First-principles data

Task: estimate the PBE0-D3(BJ)/SMD//B3LYP-D4 with no outer waters result for the aqueous conversion of [Ti(C6H7O7)(OH)(H2O)3]²⁺ (distorted octahedral, singlet, ligand bound by 1 alcohol O and 1 carboxyl O, protonated at carboxyl O ×3) to [Ti(C6H8O7)(OH)2(H2O)3]²⁺ (octahedral, singlet, ligand bound by 1 carboxyl O, protonated at alcohol O and carboxyl O ×3) (balanced by liquid water; ligand, in any protonation state: citrate) (remark: not checked against measurements).
Answer: standard Gibbs free energy change at 25 °C 34.9 kJ mol⁻¹

Q: What does PBE0-D3(BJ)/SMD//B3LYP-D4 with no outer waters give for the aqueous conversion of [In(NH3)2(H2O)4]³⁺ (octahedral, singlet) to [In(NH3)2(H2O)5]³⁺ (pentagonal bipyramidal, singlet) (balanced by liquid water) (remark: not checked against measurements)?
A: The standard Gibbs free energy change at 25 °C is 15.2 kJ mol⁻¹.